When a short-circuited Pt(111)/wurtzite Al0.67Sc0.33N(0001)/Pt(111) capacitor (8 cation planes thick, ordered alloy with zigzag chains of the rarer cation, fcc Pt strained to fit the film, abrupt single-domain model, with 1/3 N removed for each outermost cation at its top interface, at the top electrode) is calculated with RPBE on r²SCAN+rVV10 geometries (remark: the same calculation in r2SCAN+rVV10 missed its lab check; a band edge may be pinned at the Fermi level; includes any change in the interface's bonding), the change in the electron barrier on polarization switching (pointing away from the electrode minus toward it) is 1.26 eV. When an orthorhombic (Pca2_1) Hf0.5Zr0.5O2(001) ferroelectric capacitor with Ti-terminated TiN(111) electrodes at zero bias (8 cation planes thick, ordered alloy, at +2% biaxial strain, rock-salt TiN strained to fit the film, abrupt single-domain model, polarization counted from cubic fluorite) is calculated with PBEsol with a finer k-mesh on r²SCAN+rVV10 geometries (remark: the same calculation in r2SCAN+rVV10 missed its lab check; a band edge is near the Fermi level in r2SCAN+rVV10, so carriers may spill into the film; includes any change in the interface's bonding), the change in the electron barrier on polarization switching (pointing away from the electrode minus toward it) is 0.35 eV. When an orthorhombic (Pca2_1) Hf0.5Zr0.5O2(001) ferroelectric capacitor with Ti-terminated TiC(111) electrodes at zero bias (ordered alloy, 8 cation layers thick, TiC (NaCl structure) strained to the film's in-plane lattice, single-domain state, abrupt interfaces, polarization zero at cubic fluorite) is calculated with PBEsol with a finer k-mesh on r²SCAN+rVV10 geometries (remark: the same calculation in r2SCAN+rVV10 missed its lab check; includes any change in the interface's bonding), the change in the electron barrier on polarization switching (pointing away from the electrode minus toward it) is 0.19 eV. We ran RPBE on r²SCAN+rVV10 geometries on a shorted capacitor of polar (Pca21) Hf0.5Zr0.5O2 (001) between Mo(110) electrodes (8 cation planes thick, ordered alloy, bcc Mo strained to fit the film, abrupt single-domain model, polarization counted from cubic fluorite, with 1/6 O added for each outermost cation at its top interface, at the top electrode) (remark: the same calculation in r2SCAN+rVV10 missed its lab check; includes any change in the interface's bonding) and found that its change in the electron barrier on polarization switching (pointing away from the electrode minus toward it) is -0.08 eV. We ran PBEsol with a finer k-mesh on r²SCAN+rVV10 geometries on a short-circuited HfN(111)/Al0.67Sc0.33N(0001)/HfN(111) capacitor with a wurtzite film and N-terminated electrodes (single-domain film of 8 cation layers, zigzag-chain ordering of the minority cation, abrupt interfaces, rocksalt HfN coherently strained to the film) (remark: the same calculation in r2SCAN+rVV10 missed its lab check; an electrode reconstructed; includes any change in the interface's bonding) and found that its change in the electron barrier on polarization switching (pointing away from the electrode minus toward it) is 0.72 eV. We ran PBEsol on r²SCAN+rVV10 geometries on a P4mm PbTiO3(001) slab between two RuO2-terminated SrRuO3(001) electrodes held at the same potential (17 cation planes thick, ending in PbO, cubic perovskite SrRuO3 strained to fit the film, abrupt single-domain model, with Ba in place of all the outermost cations at its top interface, at the top electrode) (remark: the same calculation in r2SCAN+rVV10 missed its lab check; carriers spilled into the film in r2SCAN+rVV10, so barriers and fields reflect a pinned band edge, not the interface; sensitive to spin; a band edge is near the Fermi level in r2SCAN+rVV10, so carriers may spill into the film; includes any change in the interface's bonding) and found that its change in the electron barrier on polarization switching (pointing away from the electrode minus toward it) is 1.54 eV. When a P4mm BaTiO3(001) slab between two SrO-terminated SrVO3(001) electrodes held at the same potential (TiO2-terminated film of 17 cation planes, cubic perovskite SrVO3 electrodes coherently strained to the film, sharp interfaces, monodomain) is calculated with r²SCAN+rVV10 (remark: this method missed its lab check; sensitive to spin; carriers spilled into the film in r2SCAN+rVV10, so barriers and fields reflect a pinned band edge, not the interface; includes any change in the interface's bonding), the change in the electron barrier on polarization switching (pointing away from the electrode minus toward it) is 0.61 eV, the change in the electron barrier on polarization switching (pointing away from the electrode minus toward it, scaled to a thick film) is 0.83 eV and the effective screening length is 0.107 Å. When a shorted capacitor of tetragonal (P4mm) KNbO3 (001) between SrO-ended SrIrO3(001) electrodes (17 cation planes thick, ending in NbO2, cubic perovskite SrIrO3 strained to fit the film, abrupt single-domain model) is calculated with PBEsol with a finer k-mesh on r²SCAN+rVV10 geometries (remark: the same calculation in r2SCAN+rVV10 missed its lab check; sensitive to the k-mesh; carriers spilled into the film in r2SCAN+rVV10, so barriers and fields reflect a pinned band edge, not the interface; includes any change in the interface's bonding), the change in the electron barrier on polarization switching (pointing away from the electrode minus toward it) is 0.48 eV. We ran TASK on r²SCAN+rVV10 geometries on an orthorhombic (Pca2_1) ZrO2(001) ferroelectric capacitor with Ti-terminated TiN(111) electrodes at zero bias (8-cation-layer film, NaCl-type TiN coherently strained to it, single domain, atomically abrupt interfaces, cubic fluorite as the polarization reference) (remark: the same calculation in r2SCAN+rVV10 missed its lab check; a band edge is near the Fermi level in r2SCAN+rVV10, so carriers may spill into the film; includes any change in the interface's bonding) and found that its change in the electron barrier on polarization switching (pointing away from the electrode minus toward it) is 0.85 eV. We ran PBEsol with a finer k-mesh on r²SCAN+rVV10 geometries on a shorted capacitor of wurtzite Al0.67Sc0.33N (0001) between N-ended TaN(111) electrodes (8 cation planes thick, ordered alloy with zigzag chains of the rarer cation, rock-salt TaN strained to fit the film, abrupt single-domain model) (remark: the same calculation in r2SCAN+rVV10 missed its lab check; the electrode is strained by up to 5.4%; an electrode reconstructed; includes any change in the interface's bonding) and found that its change in the electron barrier on polarization switching (pointing away from the electrode minus toward it) is 0.06 eV. When a ferroelectric o-phase (Pca21) Hf0.5Zr0.5O2 (001) layer between two grounded W (110) contacts (8 cation planes thick, ordered alloy, bcc W strained to fit the film, abrupt single-domain model, polarization counted from cubic fluorite, with 1/2 H added for each outermost cation at its top interface, at the bottom electrode) is calculated with LDA on r²SCAN+rVV10 geometries (remark: the same calculation in r2SCAN+rVV10 missed its lab check; includes any change in the interface's bonding), the change in the electron barrier on polarization switching (pointing away from the electrode minus toward it) is -0.26 eV. When an orthorhombic (Pca2_1) HfO2(001) ferroelectric capacitor with Ta-terminated TaC(111) electrodes at zero bias (8-cation-layer film, NaCl-type TaC coherently strained to it, single domain, atomically abrupt interfaces, cubic fluorite as the polarization reference) is calculated with TASK on r²SCAN+rVV10 geometries (remark: the same calculation in r2SCAN+rVV10 missed its lab check; includes any change in the interface's bonding), the change in the electron barrier on polarization switching (pointing away from the electrode minus toward it) is -0.65 eV. When ferroelectric orthorhombic (Pca2_1) Hf0.5Zr0.5O2(111) sandwiched between short-circuited V(111) electrodes (6 cation layers, ordered cation arrangement, mismatch taken up by straining the bcc V, abrupt interfaces, no domain walls, P = 0 taken at cubic fluorite) is calculated with PBEsol on r²SCAN+rVV10 geometries (remark: the same calculation in r2SCAN+rVV10 missed its lab check; an electrode reconstructed; includes any change in the interface's bonding), the change in the electron barrier on polarization switching (pointing away from the electrode minus toward it) is -0.17 eV. We ran PBEsol on r²SCAN+rVV10 geometries on a short-circuited IrAl(001)/Al0.67Sc0.33N(0001)/IrAl(001) capacitor with a wurtzite film and Ir-terminated electrodes (thickness 8 cation layers, zigzag-chain ordering of the minority cation, IrAl in the CsCl structure strained to the film's in-plane lattice, single domain, abrupt interfaces) (remark: the same calculation in r2SCAN+rVV10 missed its lab check; the electrode is strained by up to 5.7%; includes any change in the interface's bonding) and found that its change in the electron barrier on polarization switching (pointing away from the electrode minus toward it) is 0.41 eV. We ran TASK on r²SCAN+rVV10 geometries on a ferroelectric o-phase (Pca21) Hf0.5Zr0.5O2 (111) layer between two grounded Ru (0001) contacts (6 cation planes thick, ordered alloy, hcp Ru strained to fit the film, abrupt single-domain model, polarization counted from cubic fluorite, with 1/4 O removed for each outermost cation at its top interface, at the top electrode) (remark: the same calculation in r2SCAN+rVV10 missed its lab check; includes any change in the interface's bonding) and found that its change in the electron barrier on polarization switching (pointing away from the electrode minus toward it) is -0.20 eV. When a shorted capacitor of polar (Pca21) ZrO2 (001) between Ta(110) electrodes (8 cation planes thick, bcc Ta strained to fit the film, abrupt single-domain model, polarization counted from cubic fluorite) is calculated with LDA on r²SCAN+rVV10 geometries (remark: the same calculation in r2SCAN+rVV10 missed its lab check; includes any change in the interface's bonding), the change in the electron barrier on polarization switching (pointing away from the electrode minus toward it) is -0.16 eV. We ran LDA on r²SCAN+rVV10 geometries on a shorted capacitor of polar (Pca21) Hf0.5Zr0.5O2 (111) between Rh(111) electrodes (8 cation planes thick, ordered alloy, fcc Rh strained to fit the film, abrupt single-domain model, polarization counted from cubic fluorite) (remark: the same calculation in r2SCAN+rVV10 missed its lab check; includes any change in the interface's bonding) and found that its change in the electron barrier on polarization switching (pointing away from the electrode minus toward it) is -0.09 eV. We ran PBEsol with a finer k-mesh on r²SCAN+rVV10 geometries on a ferroelectric o-phase (Pca21) ZrO2 (111) layer between two grounded Ru (0001) contacts (film thickness: 6 cation planes, electrodes: hcp Ru strained to the film, interfaces: abrupt, single domain, P reference: cubic fluorite) (remark: the same calculation in r2SCAN+rVV10 missed its lab check; includes any change in the interface's bonding) and found that its change in the electron barrier on polarization switching (pointing away from the electrode minus toward it) is -0.19 eV. We ran LDA on r²SCAN+rVV10 geometries on a wurtzite-structured AlN(0001) thin film with rhenium (0001) top and bottom electrodes shorted together (8 cation planes thick, hcp Re strained to fit the film, abrupt single-domain model) (remark: the same calculation in r2SCAN+rVV10 missed its lab check; includes any change in the interface's bonding) and found that its change in the electron barrier on polarization switching (pointing away from the electrode minus toward it) is -0.25 eV. We ran spin-polarized r²SCAN+rVV10 on geometries relaxed without spin on a shorted capacitor of polar (Pca21) ZrO2 (001) between Ti(0001) electrodes (8 cation planes thick, hcp Ti strained to fit the film, abrupt single-domain model, polarization counted from cubic fluorite) (remark: the same calculation in r2SCAN+rVV10 missed its lab check; includes any change in the interface's bonding) and found that its change in the electron barrier on polarization switching (pointing away from the electrode minus toward it) is 0.07 eV. We ran LDA on r²SCAN+rVV10 geometries on a shorted capacitor of polar (Pca21) Hf0.5Zr0.5O2 (001) between LaO-ended LaNiO3(001) electrodes (8 cation planes thick, ordered alloy, cubic perovskite LaNiO3 strained to fit the film, abrupt single-domain model, polarization counted from cubic fluorite) (remark: the same calculation in r2SCAN+rVV10 missed its lab check; the electrode is strained by up to 6.2%; an electrode reconstructed; includes any change in the interface's bonding) and found that its change in the electron barrier on polarization switching (pointing away from the electrode minus toward it) is 0.33 eV. We ran PBEsol on r²SCAN+rVV10 geometries on a short-circuited Ir(111)/wurtzite Al0.67Sc0.33N(0001)/Ir(111) capacitor (t_FE = 8 cation layers, ordered alloy (minority-cation zigzag chains), Ir (fcc) strained to the FE, abrupt interfaces, single domain) (remark: the same calculation in r2SCAN+rVV10 missed its lab check; includes any change in the interface's bonding) and found that its change in the electron barrier on polarization switching (pointing away from the electrode minus toward it) is -0.42 eV. When ferroelectric t-KNbO3(001) (P4mm) between (001)-oriented vanadium plates with no voltage across them (17 cation layers, NbO2-terminated, bcc V strained to match the film, abrupt interfaces, single domain) is calculated with PBEsol on r²SCAN+rVV10 geometries (remark: the same calculation in r2SCAN+rVV10 missed its lab check; the electrode is strained by up to 5.8%; sensitive to spin; carriers spilled into the film in r2SCAN+rVV10, so barriers and fields reflect a pinned band edge, not the interface; includes any change in the interface's bonding), the change in the electron barrier on polarization switching (pointing away from the electrode minus toward it) is 0.68 eV. When a shorted capacitor of polar (Pca21) ZrO2 (001) between B-ended ZrB2(0001) electrodes (8 cation planes thick, AlB2-type ZrB2 strained to fit the film, abrupt single-domain model, polarization counted from cubic fluorite) is calculated with PBEsol with a finer k-mesh on r²SCAN+rVV10 geometries (remark: the same calculation in r2SCAN+rVV10 missed its lab check; includes any change in the interface's bonding), the change in the electron barrier on polarization switching (pointing away from the electrode minus toward it) is -0.12 eV. We ran TASK on r²SCAN+rVV10 geometries on a shorted capacitor of polar (Pca21) Hf0.5Zr0.5O2 (001) between Al(110) electrodes (8 cation planes thick, ordered alloy, fcc Al strained to fit the film, abrupt single-domain model, polarization counted from cubic fluorite) (remark: the same calculation in r2SCAN+rVV10 missed its lab check; the electrode is strained by up to 6.9%; an electrode reconstructed; includes any change in the interface's bonding) and found that its change in the electron barrier on polarization switching (pointing away from the electrode minus toward it) is -0.33 eV. We ran PBEsol on r²SCAN+rVV10 geometries on a short-circuited TiN(111)/Al0.67Sc0.33N(0001)/TiN(111) capacitor with a wurtzite film and Ti-terminated electrodes (8 cation planes thick, ordered alloy with zigzag chains of the rarer cation, at -2% biaxial strain, rock-salt TiN strained to fit the film, abrupt single-domain model) (remark: the same calculation in r2SCAN+rVV10 missed its lab check; the electrode is strained by up to 7.5%; includes any change in the interface's bonding) and found that its change in the electron barrier on polarization switching (pointing away from the electrode minus toward it) is -1.08 eV. When ferroelectric t-PbTiO3(001) (P4mm) between (001)-oriented chromium plates with no voltage across them (17 cation layers, PbO-terminated, bcc Cr strained to match the film, abrupt interfaces, single domain) is calculated with spin-polarized r²SCAN+rVV10 on geometries relaxed without spin (remark: the same calculation in r2SCAN+rVV10 missed its lab check; carriers spilled into the film in r2SCAN+rVV10, so barriers and fields reflect a pinned band edge, not the interface; includes any change in the interface's bonding), the change in the electron barrier on polarization switching (pointing away from the electrode minus toward it) is -0.13 eV. When ferroelectric t-BaTiO3(001) (P4mm) between (001)-oriented platinum plates with no voltage across them (film: 17 cation layers, termination: TiO2, biaxial strain: -2%, electrodes: Pt (fcc) strained to the film, model: abrupt single-domain) is calculated with PBEsol on r²SCAN+rVV10 geometries (remark: the same calculation in r2SCAN+rVV10 missed its lab check; sensitive to the k-mesh; carriers spilled into the film in r2SCAN+rVV10, so barriers and fields reflect a pinned band edge, not the interface; includes any change in the interface's bonding), the change in the electron barrier on polarization switching (pointing away from the electrode minus toward it) is 0.67 eV. We ran r²SCAN+rVV10 on a wurtzite-phase AlN (0001) layer between two grounded Ti-terminated TiB2 (0001) contacts (8 cation layers thick, AlB2-type TiB2 strained to match the film, abrupt interfaces, single domain) (remark: this method missed its lab check; includes any change in the interface's bonding) and found that its change in the electron barrier on polarization switching (pointing away from the electrode minus toward it) is -1.95 eV, its change in the electron barrier on polarization switching (pointing away from the electrode minus toward it, scaled to a thick film) is -1.82 eV and its effective screening length is -0.060 Å. When a short-circuited Ag(111)/wurtzite GaN(0001)/Ag(111) capacitor (8 cation layers thick, fcc Ag strained to match the film, abrupt interfaces, single domain) is calculated with r²SCAN+rVV10 (remark: this method missed its lab check; includes any change in the interface's bonding), the change in the electron barrier on polarization switching (pointing away from the electrode minus toward it) is 0.87 eV, the change in the electron barrier on polarization switching (pointing away from the electrode minus toward it, scaled to a thick film) is 0.90 eV and the effective screening length is 0.030 Å. When the MoSi2(110)/w-GaN(0001)/MoSi2(110) heterostructure under short-circuit boundary conditions (8 cation planes thick, tetragonal MoSi2 strained to fit the film, single domain) is calculated with LDA on r²SCAN+rVV10 geometries (remark: the same calculation in r2SCAN+rVV10 missed its lab check; the electrode is strained by up to 5.8%; an electrode reconstructed; an interface reacted; includes any change in the interface's bonding), the change in the electron barrier on polarization switching (pointing away from the electrode minus toward it) is -0.58 eV. We ran PBEsol on r²SCAN+rVV10 geometries on a ferroelectric o-phase (Pca21) ZrO2 (001) layer between two grounded V (110) contacts (monodomain film of 8 cation layers, body-centered cubic vanadium strained to match it, abrupt interfaces, cubic fluorite as the nonpolar reference) (remark: the same calculation in r2SCAN+rVV10 missed its lab check; a band edge is near the Fermi level in r2SCAN+rVV10, so carriers may spill into the film; includes any change in the interface's bonding) and found that its change in the electron barrier on polarization switching (pointing away from the electrode minus toward it) is 0.50 eV.